Calculated properties

* Bi4STe5 (P1), Sn substituting for Bi (site 4 of 4), 1 in 12: MACE-MPA-0+D3(BJ) (machine-learned potential) energy of substitution -0.07 eV
* monoclinic Hf2ZrVS8 (P2/m, monoclinic), chlorine-on-sulfur substitution (next to 2 Hf and 1 V), substitution level 1/16: vdW-DF-cx density of states within about 0.4 eV of the Fermi energy 0.276 states/eV per atom, near-E_F spin polarization 88.91 %, total magnetic moment per cell 2.99 Bohr magnetons, maximum atom-resolved spin moment 1.666 Bohr magnetons
* tetragonal Zr3Pt4Sb4 (I-42m, tetragonal), neutral zirconium antisite on the antimony site (4-fold site), supercell size: 33 atoms, reference: pure elements: MS-B86bl (remark: doubtful: it includes the strain energy of another functional's geometry) ΔE_f 1.86 eV
* cubic CuZnBi(1 1 0) surface (F-43m, cubic), 4.4 Å slab: HISS vacuum work function 3.35 eV
* Mn3Fe4 (Fmm2): WC density of states within about 0.4 eV of the Fermi energy 1.258 states/eV per atom, near-E_F spin polarization 43.68 %, maximum atom-resolved spin moment 2.241 Bohr magnetons
* ScSb5Se3Te6 (Cm), sheet, 1 layer: rVV10 cleavage energy E_cl 0.41 J/m^2
* tetragonal HfTi2Ga2 (P4/mbm, tetragonal): OFR2 density of states within about 0.4 eV of the Fermi energy 0.976 states/eV per atom
* monoclinic ZnHg4Se2Te3 (Cm, monoclinic): r2SCAN meta-GGA heat of formation -0.29 eV atom⁻¹
* monoclinic RbAuZnS2 (C2/m, monoclinic), bromine-on-sulfur substitution, substitution level 1/12: HSE06 hybrid DFT computed largest gap near E_F 1.188 eV, computed HOMO-LUMO energy gap ΔE_HL 0.793 eV, total magnetic moment per cell 1 Bohr magnetons, maximum atom-resolved spin moment 0.190 Bohr magnetons
* trigonal Mg3AgZn8 (P3m1, trigonal), neutral magnesium monovacancy (next to 4 Mg and 12 Zn), supercell size: 36 atoms, reference: pure elements: SevenNet-l3i5 (machine-learned potential) ΔE_f 0.90 eV
* rhombohedral Ca2HgI4 (R-3m, rhombohedral), 2D sheet, 1 ML: HSE06 hybrid DFT EA 2.44 eV
* MnPd3Al4 (P4/mmm), (110) surface, 6.3 Å film: HSE06 hybrid DFT density of states within about 0.2 eV of the Fermi energy 0.342 states/eV per atom, near-E_F spin polarization -1.75 %, maximum atom-resolved spin moment 3.919 Bohr magnetons
* CdHgZn2Te4 (Pm): DFT-LDA computed largest gap near E_F 0.301 eV, computed HOMO-LUMO energy gap ΔE_HL 0.301 eV
* orthorhombic Mg2Ir3Zn3 (Amm2, orthorhombic), neutral zinc monovacancy (12-fold site), supercell size: 24 atoms, reference: pure elements: DFT-LDA (remark: doubtful: it includes the strain energy of another functional's geometry) ΔE_f 3.41 eV
* monoclinic Sc2VC2 (C2/c, monoclinic): DFT (PBEsol) density of states within about 0.2 eV of the Fermi energy 0.564 states/eV per atom, shear modulus (VRH average) 103.4 GPa, modulus of elasticity (Hill average) 249.8 GPa, ν_VRH 0.207, longitudinal acoustic velocity (polycrystalline average) 8.228 km/s, transverse sound velocity v_t of the polycrystalline aggregate 4.998 km/s
* hexagonal CrGe (P6/mmm, hexagonal): r2SCAN meta-GGA (remark: doubtful: the reference from which the result counts may be unsound) heat of formation 0.14 eV atom⁻¹
* tetragonal Nb5WMn4(1 1 0) surface (P4/mmm, tetragonal), 4.3 Å slab: HSE06 hybrid DFT computed band-gap energy 0.00 eV
* KCuO2 (Cmcm), (100) surface, 4.5 Å film: HSE06 hybrid DFT VBM depth below vacuum 4.55 eV
* trigonal In3AlN3P(11-20) surface (P3m1, trigonal), 3.5 Å slab: DFT (PBEsol) specific surface energy 0.60 J/m^2
* 2H-YCuO2(11-20) surface (P6_3/mmc, hexagonal), 3.5 Å slab: r2SCAN meta-GGA specific surface energy 0.94 J/m^2
* monoclinic Sr3Au4Cu2(0 0 1) surface (C2/m, monoclinic), 8.4 Å slab: r2SCAN+D3(BJ)-ATM+SOC (remark: doubtful) density of states within about 0.2 eV of the Fermi energy 0.351 states/eV per atom
* cubic YScAgIn (F-43m, cubic), neutral scandium monovacancy, 32-atom supercell: r2SCAN meta-GGA average outward displacement of the defect's nearest neighbors 0.084 Å, maximum host-atom displacement 0.139 Å
* La3CoAl3Sn2 (P-62m), (10-10) surface, 19.2 Å film: HSE12s computed band-gap energy 0.00 eV
* triclinic ordered In0.75Al0.25Sb (P-1, triclinic), neutral interstitial hydrogen, 32-atom supercell: vdW-DF3-opt2 density of states within about 0.4 eV of the Fermi energy 0.545 states/eV per atom
* CsTiTe2 (C2/c): HSE06 hybrid DFT cell volume per atom 43.3 A^3/atom
* tetragonal Ca3Cu2 (P4/mbm, tetragonal): GAM density of states within about 0.4 eV of the Fermi energy 0.689 states/eV per atom
* Th2NSbO (I-4m2), (100) surface, 10.0 Å film: DFT-LDA vacuum work function 3.04 eV
* ScCuO2, (11-20)-oriented slab, ca. 10 Å thick: optPBE-vdW EA 2.30 eV
* tetragonal YbNi2Ge2 (I4/mmm, tetragonal): HSE06 hybrid DFT density of states within about 0.4 eV of the Fermi energy 0.513 states/eV per atom
* orthorhombic SrMg5Pd2(0 1 0) surface (Immm, orthorhombic), 4.1 Å slab: DFT (PBEsol) specific surface energy 0.81 J/m^2
* AuNiBi (F-43m), neutral Bi vacancy, 24-atom cell: DFT-LDA density of states within about 0.4 eV of the Fermi energy 0.637 states/eV per atom
* ZrTi6Si4 (R-3m): OFR2 cell volume per atom 15.8 A^3/atom